DFT results

When ordered Rb0.5K0.5NbO3 (#123) (ε = +1.6% along [001], all other strain components zero) is calculated with GGA-PBE, the electron band mass is 0.38 mₑ.
When CaLaNi2S6 (Fm-3m) is calculated with GGA-PBEsol, the formation energy from the elements is -0.92 eV atom⁻¹.
When H3AlS3 (#19) is calculated with GGA-PBE, the volume per atom is 14.5 Å^3/atom.
When ordered Sc0.4In0.2Al0.4N (#166) (uniaxially strained by -1% along [0001]) is calculated with GGA-PBE, the E_strain is 1.363 meV atom⁻¹ and the axial stress under uniaxial loading (tensile positive) is -4.098 GPa.